Simulation summary

ZrI2 [Pmn21] by r2SCAN+rVV10 => ρ_calc 5.94 g cm⁻³, signed distance to the hull of all other phases (positive above) -57 meV atom⁻¹, atomisation energy per atom 4.01 eV/atom
CaFeVO5 [P2_12_12_1] by DFT (r2SCAN) => ρ_calc 3.79 g cm⁻³, signed distance to the hull of all other phases (positive above) 62 meV atom⁻¹, atomisation energy per atom 5.74 eV/atom
Mo2BP [P6_3/mmc] by DFT (r2SCAN) => ρ_calc 7.55 g cm⁻³, signed distance to the hull of all other phases (positive above) 186 meV atom⁻¹, atomisation energy per atom 5.64 eV/atom, electronic DOS g(E_F) 0.55 per eV per atom
RbNbF6 [P42/mcm] by DFT (r2SCAN) => ρ_calc 3.29 g cm⁻³, signed distance to the hull of all other phases (positive above) -59 meV atom⁻¹, atomisation energy per atom 4.96 eV/atom
Rb2La2ZnS5 [P3m1] by r2SCAN+rVV10 => ρ_calc 3.98 g cm⁻³, signed distance to the hull of all other phases (positive above) 69 meV atom⁻¹, atomisation energy per atom 4.60 eV/atom
AgP2O6 [P2/m] by DFT (r2SCAN) => ρ_calc 3.15 g cm⁻³, atomisation energy per atom 4.74 eV/atom
MnF2 [Fm-3m] by r2SCAN+U => ρ_calc 4.45 g cm⁻³ [experiment: MnF2 (rutile, P42/mnm): density = 3.926 g/cm³ (293 K, bulk density)]
Co2FeTaO6 [R3] by r2SCAN+U => ρ_calc 7.01 g cm⁻³, signed distance to the hull of all other phases (positive above) 21 meV atom⁻¹
Rb2K2OsO4 [C2/m] by DFT (r2SCAN) => ρ_calc 4.63 g cm⁻³, atomisation energy per atom 3.96 eV/atom
Ti3PtN [Pm-3m] by DFT (r2SCAN) => ρ_calc 8.62 g cm⁻³, atomisation energy per atom 6.24 eV/atom, electronic DOS g(E_F) 0.45 per eV per atom
LaI2 [P-3m1] by r2SCAN+rVV10 => ρ_calc 5.42 g cm⁻³, signed distance to the hull of all other phases (positive above) 73 meV atom⁻¹, atomisation energy per atom 3.93 eV/atom, electronic DOS g(E_F) 0.72 per eV per atom
rhombohedral CrCl3 by r2SCAN+rVV10 => ρ_calc 2.98 g cm⁻³, signed distance to the hull of all other phases (positive above) -302 meV atom⁻¹, atomisation energy per atom 3.51 eV/atom [experiment: CrCl3 (hexagonal): density = 2.87 g/cm³ (298 K); CrCl3 (phase not stated): cohesive energy = 3.19 eV per atom (heats of formation)]
KSH [P2_1/m] by DFT (r2SCAN) => ρ_calc 1.73 g cm⁻³, signed distance to the hull of all other phases (positive above) -170 meV atom⁻¹, atomisation energy per atom 2.96 eV/atom [experiment: KSH (B22, R-3m): density = 1.71 g/cm³]
Hg3AlCl4 [P-1] by r2SCAN+D4 => ρ_calc 5.60 g cm⁻³, signed distance to the hull of all other phases (positive above) 15 meV atom⁻¹
Ta4NiP [P4/mcc] by DFT (r2SCAN) => ρ_calc 14.61 g cm⁻³, signed distance to the hull of all other phases (positive above) 46 meV atom⁻¹, atomisation energy per atom 7.15 eV/atom, electronic DOS g(E_F) 0.65 per eV per atom
La2Ce5O10Te2 [I4/mmm] by DFT-PBE => ρ_calc 6.78 g cm⁻³, signed distance to the hull of all other phases (positive above) -5 meV atom⁻¹, atomisation energy per atom 6.67 eV/atom, electronic DOS g(E_F) 1.26 per eV per atom